Calculated properties

When gaseous AuI2 (name: gold diiodide) is calculated with ωB97M-V//ωB97X-D3(BJ), the I 5p component of the MO emptied upon vertical ionization is 92 %, the Au 5d component of the MO emptied upon vertical ionization is 8 % and the r_rms (ionized orbital, vertical ionization) is 2.8 Å. When a Zr atom (in ClZr; bonded to Cl, and to 3 O of the surface) of the adsorbed product of the step O-H* + (O)2ZrCl2* → (O)3ZrCl* + HCl (earlier: ZrCl4 binds at O-H and loses Cl as HCl, then the grafted group loses Cl as HCl to another O-H) on a-SiO₂ functionalized with OH at 4.1 groups/nm² (adsorbate coverage of 0.69 per nm²) is calculated with r2SCAN+rVV10 (remark: one small patch, and a learned potential made the glass; the surface is metastable, as it has a lower form; the product may have lower forms), the zirconium–chlorine bond length is 2.35 Å, the closest Zr–O contact distance to the surface is 1.90 Å, the maximum Zr–O bond distance to the substrate is 1.99 Å and the height above the topmost non-hydrogen atom of the adsorbate-free surface is 0.3 Å. When Hf₀.₅Zr₀.₅O₂ in the tetragonal P42/nmc structure with La replacing 6.25% of the cations, charge-balanced by vacancies on 1.56% of the O sites (lattice-matched to the polar phase's (111) plane under -1% biaxial strain, own minimum-energy orientation, cation disorder from a single Hf₁₅Zr₁₅La₂O₆₃ SQS) is calculated with r2SCAN (remark: the same calculation in r2SCAN+rVV10 missed its lab check; the tetragonal cell is distorted, and is tetragonal only on average), the relative energy with respect to the ferroelectric Pca2_1 film is 8.8 meV per formula unit. When the gas-phase dissociative electron attachment e⁻ + TiCl3 → TiCl2 + Cl⁻ is calculated with r2SCAN-D4//ωB97X-D3(BJ) (remark: not checked against measurements), the thermodynamic energy threshold E_thr at 0 K is 1.13 eV.